Calculated properties

PBE gives a two-dimensional (2D) nanosheet of Sb2SeTe2 (uniaxial Δa/a0 = +2%, with a the shortest lattice vector) an E_vac − E_CBM of 4.54 eV. HSE03 predicts that a two-dimensional (2D) nanosheet of HfSe2 has an E_vac − E_CBM of 4.85 eV. HSE06@PBE gives a two-dimensional (2D) nanosheet of WMo3SSe7 (in-plane strain: -2%, biaxial) (remark: doubtful) an E_vac − E_CBM of 3.39 eV. HSE06+D3(BJ) gives a two-dimensional (2D) nanosheet of Sn2Ge2P2IBr (remark: doubtful) an E_vac − E_CBM of 4.12 eV. WC gives a sheet of Hf2PtS5Se (remark: doubtful) an E_vac − E_CBM of 4.93 eV. PBEsol+U predicts that a two-dimensional (2D) nanosheet of CuF2 has an E_vac − E_CBM of 5.94 eV. PBE+D3 predicts that a two-dimensional (2D) nanosheet of As2S3 has an E_vac − E_CBM of 3.71 eV. PBE predicts that a two-dimensional (2D) nanosheet of BiSBr has an E_vac − E_CBM of 5.04 eV. PBE gives a two-dimensional (2D) nanosheet of ZrSnS4 (constrained to the ZrSnSe4 lattice) an E_vac − E_CBM of 6.31 eV. LDA predicts that a two-dimensional (2D) nanosheet of LiGaSSe (constrained to the InGaSSe lattice) (remark: doubtful) has an E_vac − E_CBM of 3.63 eV. r2SCAN+D3(BJ) predicts that a two-dimensional (2D) nanosheet of In4TeSeS2 (remark: doubtful) has an E_vac − E_CBM of 4.07 eV. HSE06@PBE gives a sheet of WMoTe4 (+0.8% biaxial strain in its plane) (remark: doubtful: the k-points may have missed a band edge, or a crossing of bands) an E_vac − E_CBM of 3.52 eV. HSE06@PBE gives a two-dimensional (2D) nanosheet of ordered W0.5Mo0.5S2 (in-plane strain: +1.5%, biaxial) an E_vac − E_CBM of 3.98 eV. PW91 predicts that a sheet of HfSn2Se6 (+1.5% biaxial strain in its plane) has an E_vac − E_CBM of 5.62 eV. MS2 gives a two-dimensional (2D) nanosheet of In2Se3 an E_vac − E_CBM of 5.74 eV. r2SCAN+rVV10 gives a two-dimensional (2D) nanosheet of SnO2 an E_vac − E_CBM of 5.36 eV. LDA predicts that a two-dimensional (2D) nanosheet of BiSb5Se2Te7 (remark: doubtful) has an E_vac − E_CBM of 4.88 eV. PBEsol predicts that a sheet of WMoSeS2Te (+1.6% uniaxial strain along a shortest lattice vector, other dimensions held) (remark: doubtful) has an E_vac − E_CBM of 4.51 eV. PW91 predicts that a two-dimensional (2D) nanosheet of InSbSeTe2 has an E_vac − E_CBM of 4.96 eV. HSE06 predicts that a two-dimensional (2D) nanosheet of HfSnMoS6 (remark: doubtful: the step to a band edge, which was taken from another method's bands, may not hold here) has an E_vac − E_CBM of 5.48 eV. RPBE predicts that a sheet of GaS (+2.4% biaxial strain in its plane) has an E_vac − E_CBM of 4.51 eV. SCAN predicts that a two-dimensional (2D) nanosheet of ordered InSe0.75S0.25 (in-plane strain: +0.8%, biaxial) (remark: doubtful) has an E_vac − E_CBM of 4.45 eV. LDA gives a two-dimensional (2D) nanosheet of ZrSn3S8 (in-plane strain: +2.4%, biaxial) an E_vac − E_CBM of 6.25 eV. r2SCAN gives a two-dimensional (2D) nanosheet of In3GaSe3S (in-plane strain: +2.4%, biaxial) (remark: doubtful) an E_vac − E_CBM of 4.61 eV. PBEsol gives a sheet of SbGaSe2Te (+0.5% biaxial strain in its plane) (remark: doubtful) an E_vac − E_CBM of 4.38 eV. PBE+SOC gives a two-dimensional (2D) nanosheet of BiSbSTe2 (in-plane strain: -0.5%, biaxial) an E_vac − E_CBM of 4.66 eV. PBEsol predicts that a two-dimensional (2D) nanosheet of MoSSe (in-plane strain: +3%, biaxial) (remark: doubtful) has an E_vac − E_CBM of 4.07 eV. LDA predicts that a two-dimensional (2D) nanosheet of CdF2 has an E_vac − E_CBM of 5.34 eV. HSE06@PBE gives a sheet of Bi2Se2Te an E_vac − E_CBM of 4.66 eV. HSE06@PBE predicts that a two-dimensional (2D) nanosheet of GeTe has an E_vac − E_CBM of 3.22 eV. HSE06@PBE gives a two-dimensional (2D) nanosheet of As2Te3 an E_vac − E_CBM of 3.40 eV. HSE06 predicts that a two-dimensional (2D) nanosheet of SbVC2 (remark: doubtful) has an E_vac − E_CBM of 5.39 eV.